Computed values

Be1 Bi1 Ca2 Sb1 (space group #36) by r2SCAN (remark: without LO-TO splitting) -> top zone-centre optical mode 368 cm^-1
F6 K3 Zn1 (space group #2), under biaxial strain of +3% in the (001) plane, other dimensions fixed by PBEsol -> strain-induced change in total energy 6.353 meV/atom, mean in-plane stress σ∥ (positive = tensile) 1.876 GPa
Co1 Ir3 Nb2 (space group #12) by PET-OMat-S (machine-learned potential) (remark: doubtful: the cell and its end members may not have kept one structure) -> energy relative to the composition-weighted average of NbCo2 and NbIr2 in their Fd-3m forms -75.16 meV/atom
Cu2 S2 Si1 Te2 Zn1 (space group #5), -1.5% biaxial strain parallel to (001) by HSE06 -> d_max from Si to its first coordination shell 2.160 Å, relative change in the (001) interplanar spacing 1.462 %
B5N3P2 (space group Imm2) by HSE06 -> calculated Eg 0.97 eV
Bi2 S3 (space group #167), under uniaxial strain of -0.8% in the [0001] direction by HSE06 -> calculated Eg 1.80 eV; vs lab value: unstrained Bi2 S3 (phase not stated): band gap 1.3 eV (direct, approximate)
Ga1 La1 Se2 (space group #4) by PBEsol (remark: without LO-TO splitting) -> top zone-centre optical mode 222 cm^-1
Ga2 Hg1 Se2 (space group #166) by HSE06 -> volume per atom 29.9 Å³/atom
C1 Ge4 (space group #160), +3% biaxial strain parallel to (0001) by r2SCAN -> lattice parameter a 3.832 Å, c-axis length 45.63 Å, crystallographic density Dx 5.193 g/cc, mean nearest-neighbour distance 2.210 Å, shortest Ge–neighbor distance in the first coordination shell 1.985 Å, d_max from Ge to its first coordination shell 2.454 Å
Mg5 O6 Ta1 (space group #12) by PBEsol (remark: doubtful: a missing or small moment may come from starting with too little spin, or none) -> density of states within about 0.4 eV of the Fermi energy 0.536 states/eV per atom, modulus of rigidity (Hill average) 39.07 GPa, E_VRH 107.3 GPa
Al1 Cl4 Cu1 (space group #82) by PBEsol (remark: without LO-TO splitting) -> top zone-centre optical mode 469 cm^-1
Cs3 Rb1 Se2 (space group #115) by PBEsol -> directional harmonic mean hole mass ⟨1/mh*⟩⁻¹ 1.842 m0, modulus of rigidity (Hill average) 5.60 GPa, E_VRH 14.84 GPa, elastic constant C11 21.25 GPa, elastic constant C12 11.84 GPa
RbTaF3 (space group Pm-3m), -1.5% biaxial strain in the (001) plane by PBEsol -> wavenumber of the lowest-lying optical phonon at the Brillouin zone centre (negative if imaginary) 72.40 cm^-1
La2CuAgGe2 (space group P-6m2) by PBEsol -> bulk modulus B0 82 GPa
Cd1 K1 P1 (space group #129) by mBJ (remark: doubtful) -> directional harmonic mean hole mass ⟨1/mh*⟩⁻¹ 0.728 m0
BaSrAg2SbAs (space group C2/m) by PET-MAD-S 1.6+D3(BJ) (machine-learned potential) -> isotropic aggregate VS 2.241 km s⁻¹, θD from elastic constants 245.0 K